Calculated properties

WPtPd (100) surface (Imm2), 6.9 Å film
functional: PBE
remark: doubtful: it includes the strain energy of another functional's geometry
surface energy per unit area: 2.4 J m⁻²

Cs2BrI (P4/mmm), (110) surface, 12.4 Å film
functional: MACE-MPA-0 (machine-learned potential)
surface energy per unit area: 0.1 J m⁻²

InAlPAs (11-20) surface (R3m), 8.2 Å film
functional: MACE-MPA-0 (machine-learned potential)
surface energy per unit area: 0.5 J m⁻²

Ti2Mo2CN3 (Imm2), (100) surface, 7.2 Å film
functional: r2SCAN
remark: doubtful: it includes the strain energy of another functional's geometry
surface energy per unit area: 2.8 J m⁻²